First-principles data

Calculations on Ga segregated to the coincidence interface between Mo(110) and TiN(001) (solute replacing the most compressed Mo atom, one per 0.84 nm², 12:10 surface-cell coincidence, 26.2° rotation, strain on TiN -1.9% and -4.1%) with r²SCAN (remark: not checked against measurements; an idealized interface, with no sites tried inside the TiN) yield an impurity segregation energy with respect to the substitutional position in bulk Mo (negative = attractive) of -0.15 eV.